Calculated properties

compound	space group	system	method	remark	result
TS of Ge–Si bond cleavage by HF2⁻ in water, for the GeH2(SiH3)–SiH3 cluster model of SiGe	-	6 further explicit waters, etchant at 1 mol/L, direct path with no adduct; at this point: Si-F forms, Ge-F forms, Ge-Si breaks and H transfer	ωB97M-V/SMD//B3LYP-D4	-	Ge-Si Wiberg bond order (bond to the leaving group) 0.16; intrinsic atomic orbital charge on the central Ge 0.61 e; intrinsic atomic orbital charge on the leaving Si 0.01 e; Ge-F Wiberg bond order (forming bond) 0.48
the gas-phase dissociation W(CO)4(thf) → W(CO)4 + THF	-	thf: tetrahydrofuran	ωB97M-V//ωB97X-D3(BJ)	not checked against measurements	bond dissociation energy at 0 K 1.55 eV
OSG network (SiCOH) of composition Si22C22O33H66 with as many CH3 groups as silicon atoms	-	reaction Si-CH3 + H2S → Si-SH + CH4 of one molecule with one Si-CH3 bond, in the product state for a single 1.85 Å bond selected for its low transition-state energy, attacked Si coordinated by 2 O and 2 C, leaving C by 3 H and 1 Si at 111°, 111° and 113° to that bond	r2SCAN+rVV10	the glass is a bond-switching model	Bader charge of the attacked Si 3.02 e; Bader charge of the molecule's S -0.67 e
bond-breaking step RuCl4* → RuCl3* + chlorine adatom on ruthenium (0001) with a preadsorbed CH3 density of 5.9 nm⁻²	-	supercell area of 1.02 nm²	harmonic transition-state theory on rev-vdW-DF2	this method missed its lab check on clean surfaces' barriers; the saddle has no imaginary mode on a rigid slab; the layer rearranges into a higher form than its reference, and a lower one may exist; may be too fast, as any rise to the separated fragments isn't counted	log10 of the forward rate constant in s⁻¹ (200 °C) 9.9; log10 of the forward rate constant in s⁻¹ (300 °C) 10.4; log10 of the forward rate constant in s⁻¹ (400 °C) 10.7; log10 of the reaction probability per collision from the gas (300 °C, if the layer doesn't block it) 0.0
initially bare InP(110), after adsorbing 10.9 I per nm²	-	1.47 nm² cell	r2SCAN+rVV10	a rebuilt layer, which a real surface needn't reach; this method missed its lab check on level shifts	highest occupied level of the slab's upper half (relative to vacuum) -5.81 eV; lowest unoccupied level of the slab's upper half (relative to vacuum) -5.07 eV
hydroxylated (101) face of α-cristobalite (SiO2) bearing 4.9 Q³ silanols per nm²	-	etch step (*O)3SiF + HF(g) + H2O(g) → (*O)2SiF2 + *OH + H2O(g) (HF breaking the Si-O back bond, with H2O as the proton's relay; biaxially strained by +2%), cell area 1.70 nm²	HSE06-D3(BJ)//r2SCAN+rVV10 with a CCSD(T) cluster correction	r2SCAN+rVV10 missed its lab check on barriers; a better way to the gas may need less; a higher saddle may lie on the way; a lower path may exist	overall barrier (largest rise from any state to a later one, desorption included) 1.38 eV
amorphous Ga2O3	-	Ga atom (bonded to 5 O; to 4 O without the defect; 2.31 Å from the defect) at interstitial H (charge +1; as a hydroxyl; nearest metals Ga at 2.3 Å, Ga at 2.6 Å, Ga at 2.7 Å, Ga at 2.7 Å and Ga at 2.9 Å)	HSE06 on r2SCAN geometries	such values missed their lab check; a learned potential made the glass; the sign means little, as η is near 1	quadrupole coupling C_Q of ⁷¹Ga 17.4 MHz
niobium disilicide	No. 180	vacancy-mediated Be diffusion, replacing silicon, with a silicon-site vacancy as its partner	PBEsol on r2SCAN geometries	the same calculation in r2SCAN missed its lab check	activation energy of diffusion at a fixed vacancy concentration 0.96 eV
amorphous In-Ga-Zn-O (In:Ga:Zn = 3:2:1)	-	Zn atom (with a share of the trapped electrons; neighbours O at 2.02, 2.06 and 2.10 Å; nearest metal Ga at 2.71 Å; 1.48 Å from the defect) at an O vacancy (charge 0; the missing O was bonded to 2 In, 1 Ga and 1 Zn; nearest metals Zn at 1.5 Å, Ga at 1.7 Å, In at 2.2 Å, In at 2.7 Å and In at 3.2 Å)	HSE06 ΔSCF on r2SCAN geometries	not checked against measurements; a learned potential made the glass	core-level Zn 2p binding-energy shift (relative to its element's mean in the defect-free film) 0.34 eV
Mo(110) (clean surface)	-	ordered monolayer of C6H6O (R-OH → RO* + ½ H2, R = phenyl), areal density 3.58 nm⁻², 1-molecule supercell	rev-vdW-DF2	not checked against measurements; a ring has leant over, and binds through its carbons	reaction energy per molecule (from the uncoated surface and the gas, negative if favourable) -1.98 eV; reaction energy per area (from the uncoated surface and the gas, negative if favourable) -7.1 eV/nm²
Al1 Os1	No. 221	Be substitutional on Os (Be_Os)	PBEsol on r2SCAN geometries	not checked against measurements	solution energy (against bulk Be and bulk Os) 0.72 eV
MgAl2O4 in non-crystalline form	-	one H2O molecule	PBE0-D3(BJ) on r2SCAN+rVV10 geometries	not checked against measurements; a learned potential made the glass; for the intact gas, which may also react with the glass; may be too low, as a cell with no path isn't counted; in some cells the gas reacts beyond the saddle	barrier to permeation (highest point of the easiest path through the glass, relative to the free gas, median over 2 cells) 2.10 eV; barrier to diffusion (highest point of the easiest path through the glass, relative to the lowest site, median over 2 cells) 2.46 eV
bare m-ZrO2(-111)	-	band of the antisymmetric C-H stretch of CH3 bonded to N (the higher in wavenumber of 2 such; one mode per cell) at the reacting site after the step SiMe3(NMe2) → SiMe3* + NMe2*, 1.3 nm² surface cell	DFT-PBEsol	not checked against measurements; the product may have lower forms	infrared intensity (per cell, field normal to the surface) 1.2 km/mol
HfI4* + H* → HfI3* + HI* on HfN(100) (Hf/N termination)	-	-	r2SCAN+rVV10//rev-vdW-DF2	the same calculation in rev-vdW-DF2 missed its lab check; freeing the products takes more than this barrier; a reactant or product has no intact minimum	activation barrier from the separately adsorbed reactants 2.96 eV
ordered Hf0.5Zr0.5O2	No. 7	Si–C complex (Si_Hf–C_O), polar orthorhombic phase, Hf and Zr in alternate (001) planes, charge -1, spin 1/2, on the O site with 2 Hf and 2 Zr at a mean 2.19 Å, about C1 symmetry, nucleus: O with 2 Hf at 2.07 to 2.12 Å and 1 Zr at 2.14 Å, 4.39 Å from the atom with the most spin	r2SCAN on HSE06 geometries	this charge is never the stable one	quadrupole coupling eQVzz/h of ¹⁷O 1.59 MHz; net spin on the atom (in its Voronoi cell) 0.015 electrons
silicon	-	Co–In complex (Co_i–In_Si), charge 0, spin 1, about C3v symmetry, nucleus: Si with 3 Si at 2.33 to 2.34 Å, 1 In at 2.59 Å and 1 Co at 2.80 Å, 2.8 Å from the atom with the most spin, mean of 3 alike	DD-PBE0 on HSE06 geometries	-	net spin on the atom (in its Voronoi cell) 0.026 electrons
amorphous indium gallium oxide (1:2 In:Ga) with one O replaced by F	-	O site originally coordinated by two Ga at 1.89 and 2.10 Å and two In at 2.21 and 2.24 Å	HISS	a learned potential made the glass; not checked against measurements; one site in one model; may include the glass's own relaxation	Fermi level, counted upwards from the conduction band minimum, at which the ion takes two electrons and parts into a neutral O vacancy and a distant ion (charge +1) 0.23 eV
zirconium mononitride	No. 225	vacancy-mediated Be diffusion, replacing zirconium, with a zirconium-site vacancy as its partner	DFT-r2SCAN	-	Bader charge of Be (in the lowest state) 1.68 e; magnetic moment of Be (in the lowest state) 0 μB; relaxation volume (in the lowest state) -5.2 Å³; shortest Be-N distance (in the lowest state) 1.59 Å
4H-silicon carbide	No. 186	Cu substitutional on Si (Cu_Si), 4H polytype, -3 charge state, Si site with 4 C neighbors at 1.89–1.90 Å	DFT-r2SCAN	such values missed their lab check; the frozen core may make Si's shifts 10 to 20% too large	initial-state Si 2p binding-energy shift from the perfect crystal (mean over 6 atoms 3.0 Å from the defect's centre, the lower in value of 2 sorts there) -1.41 eV; initial-state Si 2p binding-energy shift from the perfect crystal (one atom 3.0 Å from the defect's centre, the higher in value of 2 sorts there) -1.37 eV; initial-state Si 2p binding-energy shift from the perfect crystal (mean over 2 atoms 3.1 Å from the defect's centre, the lower in value of 2 sorts there) -1.42 eV; initial-state Si 2p binding-energy shift from the perfect crystal (mean over 2 atoms 3.1 Å from the defect's centre, the higher in value of 2 sorts there) -1.36 eV
clean NiSi(010) surface (indexed in Pnma with b as the shortest axis)	-	surface Ni atom (bonded to 4 Si, and to Ti of the adsorbate; 0.1 Å below the adsorbate-free surface's top heavy atom) beside intact adsorbed Ti(OMe)4, θ = 0.89 nm⁻²	RPBE ΔSCF on r2SCAN+rVV10 geometries	its lab check passed, but had no case like this; the thin slab distorts; the surface is metastable, as it has a lower form; partly dissociated, with a bond stretched by over 18%; its calibration, in a metal, may not carry over	core-level Ni 2p3/2 binding energy (from the Fermi level, calibrated to one measured line) 853.43 eV
interstitial H near the Si(111)/Si3N4 interface	-	0.9 Å deep in the amorphous Si3N4 measured from interface #1, number of N bonds 1 for charge +1 e and 1 for charge -1 e	DFT-r2SCAN	one site in one model; a metastable level in HSE06; the H stays a proton, with its electrons on the stack's own atoms; the same calculation in HSE06 missed its lab check	transition level above valence band of Si (0/-1) 0.73 eV
amorphous In-Zn-O with In:Zn = 5:1	-	In atom (bonded to 5 O; 2.91 Å from the defect) at interstitial H (charge -1; as H on metal; nearest metals In at 1.9 Å, In at 2.0 Å, In at 2.9 Å, In at 3.1 Å and In at 3.3 Å)	DFT-r2SCAN	such values missed their lab check, which had only other elements; a learned potential made the glass; usually not the lowest form at this charge; includes a lasting rearrangement of the glass; the sign means little, as η is near 1	quadrupole coupling C_Q of ¹¹⁵In -176 MHz; field-gradient asymmetry η 0.99
bare α-Al2O3(1-102)	-	ordered monolayer of the thiol C8H18S (R-SH → RS* + H*, R = octyl, H* on a surface anion), 2.74 molecules per nm², 2 per cell	r2SCAN+rVV10 on rev-vdW-DF2 geometries	this kind of calculation missed its lab check; such changes were mostly too negative	change in work function on coating (the step in the vacuum level, with no band bending) 0.07 eV
the aqueous oxidation of the Si-Si bond of Si(OH)3-SiH2PH2 (a cluster model of phosphorus-doped silicon) by peracetic acid	-	3 further explicit waters, etchant at 1 mol/L, multistep oxidation	B3LYP-D4/C-PCM	this method missed its lab check	Gibbs energy rise at 25 °C (between the two points that set ωB97M-V's barrier) 72.1 kJ/mol